According to LDA, Al2CuLi (Fm-3m) (remark: without LO-TO splitting) has a highest optical phonon frequency at Γ of 446 cm^-1.
At the SevenNet-0 (machine-learned potential) level, InCd2YO5 (P63/mmc) (remark: without LO-TO splitting) shows a highest optical phonon frequency at Γ of 523 cm^-1.